Q: What does DD-PBE0 on HSE06 geometries give for Pd on Hf's site in monoclinic HfO2 (space group P21/c) (charge +1, spin 1/2, about C1 symmetry, nucleus: Hf with 7 O at 2.04 to 2.26 Å, 4.73 Å from the atom with the most spin) (remark: hardly checked against measurements for such a metal; the isotropic part lacks core polarization)?
A: The Hf-177 isotropic HFCC is 0.34 MHz and the ¹⁷⁷Hf anisotropic hyperfine parameter b (A∥ = a + 2b) is 0.59 MHz.